BaSr₂I₆ (space group R3̄m) by rVV10 → hole mass (harmonic mean over directions) 0.666 m_e, shear modulus (Hill average) 5.98 GPa, Young's modulus (Hill average) 15.74 GPa, elastic constant C11 23.81 GPa, elastic constant C12 9.90 GPa